First-principles data

| crystal | space group | system | theory | remark | result |
|---|---|---|---|---|---|
| cubic In$_{2}$O$_{3}$ | - | Cr replacing In, charge 0, spin 3/2, on the In site with 6 O at a mean 2.18 Å, about S6 symmetry, nucleus: Cr with 6 O at 2.05 Å, part of the defect and with the most spin | PBEsol on HSE06 geometries | transition-metal guests' couplings missed their lab check; the orbital term is left out, and may be large | A$_{iso}$(⁵³Cr) 22.6 MHz; chromium-53 anisotropic hyperfine coupling T (A∥ = a$_{iso}$ + 2T) -0.60 MHz |
| α-quartz SiO$_{2}$ | P3$_{2}$21, trigonal | Sn–F defect pair (Sn$_{\mathrm{Si}}$–F$_{\mathrm{O}}$), charge +1, C1 symmetry, local vibrational mode: the only one, mainly a stretch of Si-F, in a phonon gap | r2SCAN | may lie within the host's longitudinal optical band | fraction of the mode's kinetic energy on a Si atom 1.59 Å from the defect's F atom 0.45; kinetic energy distribution (KED) fraction for the F atom in the defect 0.45; angle between the c axis and the displacement of the defect F atom 68 deg |
| HfCp2Cl2 adsorbed on bare Ru(0001) | - | coverage 0.99 per nm², intact | r²SCAN+rVV10 | at best metastable, as a reacted form is lower in r2SCAN+rVV10 | length of the shortest adsorbate-to-surface Hf-Ru bond 2.84 Å; length of the shortest adsorbate-to-surface Cl-Ru bond 2.49 Å; length of the shortest adsorbate-to-surface C-Ru bond 2.47 Å; length of the shortest adsorbate-to-surface H-Ru bond 1.92 Å; maximum change in Hf–Cl bond length upon adsorption 0.320 Å; maximum change in Hf–C bond length upon adsorption 0.095 Å |
| AlN (wurtzite), Er content 50% of cation sites | - | no applied stress, one quasirandom Al$_{24}$Er$_{24}$N$_{48}$ supercell, lowest-energy route found for polarity inversion of 48 f.u., path unconstrained | HSE06 on r²SCAN+rVV10 geometries | not checked against measurements | barrier height for polarization switching 35.5 meV per formula unit |
| amorphous oxide with a metal composition of In:Ga:Zn = 1:1:2 | - | Zn atom (with a share of the trapped electrons; neighbours O at 2.01, 2.15 and 2.22 Å; nearest metal Ga at 2.45 Å; 1.81 Å from the defect) at an O vacancy (charge 0; the missing O was bonded to 1 In, 1 Ga and 2 Zn; nearest metals Zn at 1.8 Å, Ga at 2.1 Å, In at 2.5 Å, Zn at 2.6 Å and Zn at 2.9 Å) | r²SCAN ΔSCF | not checked against measurements; a learned potential made the glass | ΔE$_{B}$(Zn 2p) with respect to the pristine-film Zn average 0.28 eV |
| adsorbed SiCl$_{4}$ on bare Rh(111) | - | coverage 1.01 per nm², reacted: split into SiCl3 (on Rh) and Cl (on Rh), 1 Si-Cl bond opened | rev-vdW-DF2 | the same calculation in r2SCAN+rVV10 missed its lab check; other products may be lower | reactive adsorption energy E$_{ads}$ vs. gas-phase adsorbate (more negative = stronger binding) -2.44 eV |
| monoclinic HfO$_{2}$ | - | N replacing O, O sublattice position coordinated by 3 Hf atoms, mean separation 2.08 Å, total spin magnetization 1 μB (charge state 0), 0 μB (charge state -1), metastable state of the -1 defect | r²SCAN + one-dimensional multiphonon theory with HSE06 coupling | one charge is never the lowest (negative U); the host also self-traps holes; from an extrapolated curve; other routes probably dominate; near or past the s-wave limit, so it only shows fast capture; such values missed their lab check badly, and real capture can be far faster | direct MPE hole capture cross section at 300 K (initial charge -1) 1.6e-13 cm² |
| InGaZnO$_{4}$ | P2/m, monoclinic | S replacing O, ordered cation arrangement, at the O site with 2 Ga and 2 Zn nearest neighbours, mean distance 1.99 Å, net magnetization 1 μB in charge state +3 and 0 μB in charge state +2, metastable structure in charge state +3 | DD-r²SCAN | one charge is never the lowest (negative U); an unsure charge correction | configuration-coordinate difference ΔQ between the q = +3 and q = +2 equilibrium geometries 4.92 amu^½ Å; maximum ionic displacement between the +3 and +2 charge states 0.38 Å |
| the reaction CHCCHCCH* → CHCCH* + CHC* on Mo(321) | - | - | rev-vdW-DF2 | - | C···C distance in the TS, breaking bond 1.95 Å; TS imaginary mode frequency with a frozen slab (absolute value) 355 cm⁻¹; net Bader charge of the adsorbate at the transition state -2.77 e; ΔZPE‡ (forward) -0.11 eV |
| β-Si3N4(0001) with 6.0 OH and 6.0 NH per nm² | - | tetrakis(dimethylamido)hafnium adsorbed on a full inhibitor layer of bis(dimethylamino)dimethylsilane (bound by SiMe2(NMe2)2 + H* → SiC4H12N* + C2H7N; 2.0 per nm²), 1.50 nm² cell | r²SCAN+rVV10 | the slab has a lower form | minimum interatomic distance between Hf of the adsorbed molecule and H of the inhibitor layer 3.40 Å; height of the precursor Hf atom above the topmost heavy atom of the undisturbed layer 3.9 Å; net Bader charge of the adsorbed molecule 0.01 e |
| gas-phase reaction BH2(SiMe3) → BH + SiHMe3 | - | - | ωB97M(2)//PBE0-D3(BJ) | not checked against measurements | enthalpy change of the reaction at 298 K 315.9 kJ mol⁻¹ |
| Al-for-Mo substitution in a freestanding 2H-phase MoSe$_{2}$ monolayer | - | - | r²SCAN+rVV10 | such values missed their lab check | donor level (0/1+) above E$_{v}$ -0.16 eV; donor level (0/1+) below E$_{c}$ 1.73 eV; (+1/0) transition level referenced to vacuum -5.74 eV; acceptor level (1−/0) above E$_{v}$ 0.94 eV; acceptor level (1−/0) below E$_{c}$ 0.63 eV; (0/-1) transition level referenced to vacuum -4.64 eV |
| β-ZrF$_{4}$ (100) surface | - | reaction Zr(THF)2* + 4 F* → Zr vacancy + ZrF4(THF)2(g) at a top Zr atom (originally bonded to 6 F), surface unit cell of 1.54 nm² | ωB97M-V//r²SCAN+rVV10 | not checked against measurements | etch product desorption energy 4.27 eV |
| gaseous In(allyl)2⁻ | - | singlet, anion of: bis(allyl)indium | ωB97X-D3(BJ) | - | q$_{Hirshfeld}$(In) 0.01 e; Hirshfeld charge on each allyl ligand -0.51 e |
| 4H-SiC | P63mc | Cl on C's site next to interstitial F, 4H polytype, charge +2, on the C site with 4 Si at 1.89 Å, atom: Cl with 4 Si at 2.13 to 2.51 Å and 1 F at 2.25 Å, part of the defect | r2SCAN | - | Cl Bader charge q (ground state) -0.89 e |
| gas-phase dissociative electron attachment e⁻ + ZrCpMe2 → ZrCpMe + CH3⁻ | - | - | B2GP-PLYP-D3(BJ)//ωB97X-D3(BJ) | not checked against measurements | thermodynamic threshold energy at 0 K 3.01 eV |
| MgO | Fm-3m | interstitial Zn, charge +2, no free-carrier scattering | PBEsol (partly with r²SCAN force constants) + T-matrix and Boltzmann transport | the same calculation in r2SCAN missed its lab check on dopants that give free carriers; the defect's scattering is probably a little low | defect concentration for a 10% reduction in lattice thermal conductivity at 300 K 1e+19 cm⁻³; defect concentration for a 50% reduction in lattice thermal conductivity at 300 K 1.5e+20 cm⁻³ |
| bare C54-TiSi2(001) | - | surface Ti atom (bonded to 7 Si, and to F and N of the adsorbate; 0.1 Å above the adsorbate-free surface's top heavy atom) beside reacted NF3 (split into N (on Si and Ti), F (on Si) and 2 × F (on Ti)), coverage 0.64 per nm² | r²SCAN+rVV10 | the thin slab distorts; the surface is metastable, as it has a lower form; other products may be lower | shortest Ti–Si bond 2.63 Å; max. Ti-Si bond distance 2.91 Å; titanium–fluorine bond distance to the adsorbate 1.80 Å; titanium–nitrogen bond distance to the adsorbate 2.42 Å |
| Al–Hf pair (neutral atoms, isolated) | - | lowest-energy electronic solution found, classical scattering integral over the repulsive part of the pair potential, energy as E$_{CM}$ | scalar-relativistic PBE0 | not checked against measurements | elastic momentum-transfer cross section Q$_{m}$ at 100 eV 3.92 Å²; elastic momentum-transfer cross section Q$_{m}$ at 300 eV 2.32 Å²; elastic momentum-transfer cross section Q$_{m}$ at 1000 eV 1.18 Å²; elastic momentum-transfer cross section Q$_{m}$ at 3000 eV 0.596 Å² |
| amorphous oxide with a metal composition of In:Ga:Zn = 3:1:1 | - | O atom (bonded to 3 In and 1 Zn at 2.03 to 2.32 Å), no defects, quench #1 | r²SCAN with semicore states | such values missed their lab check; a learned potential made the glass | electric quadrupole coupling constant C_Q of the O-17 nucleus -2.31 MHz |
| the gas-phase silylation MoOCl3 + Si2H6 → MoO(SiH3)Cl2 + SiH3Cl | - | - | CCSD(T)//ωB97X-D3(BJ) | not checked against measurements | ΔH of reaction at 298 K -34.1 kJ mol⁻¹ |
| gas-phase electron–HfCl$_{3}$(O$_{2}$CH) collision process yielding the HfCl$_{2}$(O$_{2}$CH)⁺ fragment ion, a neutral Cl atom and 2 free electrons | - | - | PBE0-D3(BJ)//ωB97X-D3(BJ) | not checked against measurements | thermodynamic threshold energy at 0 K 11.78 eV |
| Cl-terminated Si(100)-(2×1) (one Cl per dimer atom) | - | Al atom (in C2H6Al; bonded to 2 C, and to Cl of the surface) of reacted AlMe3 (split into C2H6AlCl (with Cl from the slab, with no bond to the surface) and CH3 (on Si)), θ = 0.85 nm⁻² | r²SCAN+rVV10 | other products may be lower | aluminum–carbon bond length 1.94 Å; adsorbate–surface Al–Cl bond length 2.12 Å; height h above the top non-H atom of the adsorbate-free slab 2.8 Å |
| hydroxylated α-Al$_{2}$O$_{3}$(0001) slab carrying 15.3 bridging OH groups per square nanometer of surface | - | O atom (in C2H6AlO3; bonded to 2 O) of the adsorbed product of the step O-AlMe2* + O3 → O-AlMe(OOOMe)* (earlier: AlMe3 monomer binds at O-H and loses Me as CH4), θ = 0.73 nm⁻² | r²SCAN+rVV10 | the product may have lower forms | lower end of the O–O bond-length range 1.43 Å; longest O–O bond length 1.46 Å; height h above the top non-H atom of the adsorbate-free slab 3.1 Å |